Simulation summary

Compound  Symmetry  Case  Method  Remark  Density of states within about 0.2 eV of the Fermi energy [states/eV per atom]
Ta2S5  Cmmm  -  MS2  -  0.523
SrPd2As2  I4/mmm  +1% biaxial strain in the (001) plane  PBE  doubtful: the k-mesh, or the interpolation on it, may be too coarse  0.396